Task: estimate the DFT (PBEsol) result for Zn substituting for Ga (next to 4 Sb) in Ga6AsSb5 (space group C2) (1 in 24) (remark: doubtful).
Answer: substitution energy 0.30 eV

Q: What does DFT (PBEsol) give for iron ruthenium phosphide (Fe$_3$RuP$_4$) (space group C2)?
A: The volume is 11.8 Å³ per atom.

Q: What does hybrid DFT (HSE06) give for Bi substituting for Te (site 2 of 2) in Ge8SSe5Te2 (space group Pm) (1 in 4) (remark: doubtful: it includes the strain energy of another functional's geometry)?
A: The substitution energy is 1.59 eV.

Q: What does hybrid DFT (HSE06) give for a slab cut parallel to the (100) plane of intermetallic Ni$_2$AuGa (roughly 9 angstroms thick, using the ordered phase's crystallographic axes)?
A: The calculated band gap is 0.00 eV.

Task: estimate the DFT (LDA) result for a substitutional Sn impurity at the Al site (Sn$_\text{Al}$) (site 2 of 5) in intermetallic RuPt$_2$Ni$_2$Al$_5$ (space group P4mm) (x_Sn = 10%).
Answer: density of states within about 0.4 eV of the Fermi level 0.393 states/eV per atom

Q: What does DFT (LDA) give for the (101) surface plane of intermetallic MnPd$_4$Al$_5$ (space group P4/mmm) (11.8 Å thick film)?
A: The density of states within about 0.2 eV of the Fermi level is 0.464 states/eV per atom, the spin polarisation near the Fermi level is -19.59 % and the largest spin moment on one atom is 2.741 μB.

Task: estimate the DFT (PBEsol) result for manganese cadmium germanide (Mn$_3$CdGe$_2$) (space group P6/mmm).
Answer: bulk modulus 113 GPa

Q: What does r²SCAN+SOC give for intermetallic BaSr$_2$Zn$_4$ (space group Immm) (remark: doubtful: it includes the strain energy of another functional's geometry)?
A: The formation energy is -0.19 eV per atom.

Task: estimate the optB86b-vdW result for BeHg3S4 (space group P-43m).
Answer: volume 22.7 Å³ per atom

Q: What does HSE06+D3(BJ) give for a 2D sheet of hafnium titanium telluride (Hf$_3$TiTe$_8$) (space group R$\bar{3}$m) (thickness 1 layer) (remark: doubtful: it includes the strain energy of another functional's geometry)?
A: The formation energy is -0.72 eV per atom.

Q: What does DFT (PBEsol) give for a substitutional Ge impurity at the Se site (Ge$_\text{Se}$) in palladium selenide (PdSe) (space group P4$_2$/m) (on 1 of 16 sublattice sites)?
A: The substitution energy is 0.81 eV.

Task: estimate the DFT (r2SCAN) result for Cd2Hg4S3Se3 (space group Cm).
Answer: mean distance from Hg to its 4 nearest neighbours 2.626 Å

Q: What does DFT (LDA) give for a substitutional Au impurity at the Sc site (Au$_\text{Sc}$) in wolframite-type ScNbO$_4$ (space group P2/c) (on 1 of 4 sublattice sites) (remark: doubtful: the moment doesn't fit the electron count, so bands are partly filled on this k-mesh)?
A: The net spin moment of the cell is 1.542 μB and the largest spin moment on one atom is 0.626 μB.

Q: What does DFT (PBEsol) give for the (100) surface plane of Cd$_4$HgSeTe$_4$ (space group Imm2) (4.5 Å thick film)?
A: The surface energy is 0.21 J/m².

Q: What does DFT (r2SCAN) give for Fr$_5$HF$_4$ (space group I4/m)?
A: The volume is 30.0 Å³ per atom.

Q: What does DFT (r2SCAN) give for neutral interstitial Ge (Ge$_\text{i}$) in calcium magnesium germanide (CaMgGe) (space group P4/nmm) (supercell of 48 atoms) (remark: doubtful: the result may have an error that comes from the set-up or the analysis)?
A: The largest shift of a host atom is 2.327 Å.

Q: What does DFT (PBEsol) give for the (101) surface plane of calcium ruthenium phosphide (CaRuP) (space group P4/nmm) (10.4 Å thick film)?
A: The calculated band gap is 0.00 eV.

Task: estimate the r²SCAN+rVV10 result for silver tantalum niobium oxide (Ag$_4$Ta$_3$NbO$_{12}$) (space group Im$\bar{3}$m).
Answer: hole mass (harmonic mean over directions) 1.584 m_e

Task: estimate the hybrid DFT (HSE06) result for the (100) surface of Mn2CrGeN (space group I4/mcm) (7.8 Å film).
Answer: calculated band gap 0.00 eV

Q: What does vdW-DF give for intermetallic RhCu$_4$Al$_5$ (space group P4/m)?
A: The calculated band gap is 0.00 eV.

Task: estimate the DFT (r2SCAN) result for a substitutional Ni impurity at the Rh site (Ni$_\text{Rh}$) in scandium rhodium cobalt boride (ScRh$_2$CoB) (space group P4/mmm) (on 1 of 12 sublattice sites).
Answer: density of states within about 0.4 eV of the Fermi level 0.307 states/eV per atom, spin polarisation near the Fermi level -58.14 %, net spin moment of the cell 5.135 μB and largest spin moment on one atom 1.164 μB

Task: estimate the hybrid DFT (HSE06) result for the (100) surface of Co3Ga2Ge2 (space group Immm) (3.9 Å film).
Answer: work function 4.76 eV

Q: What does DFT (r2SCAN) give for a substitutional Sn impurity at the In site (Sn$_\text{In}$) in lanthanum indium germanide (La$_3$In$_4$Ge) (space group I4/mcm) (on 1 of 16 sublattice sites) (remark: doubtful: the cells may differ in a second way, such as a distortion that only some of them made, so their differences needn't come from the stated change)?
A: The mean distance from the doped site to its 9 nearest neighbours is 3.291 Å.

Task: estimate the DFT (PBEsol) result for a neutral Te antisite on the Cd site (Te$_\text{Cd}$) (site 4 of 4) in MgCd$_4$Se$_2$Te$_3$ (space group Cm) (30-atom simulation cell, with respect to the elemental phases).
Answer: formation energy 2.32 eV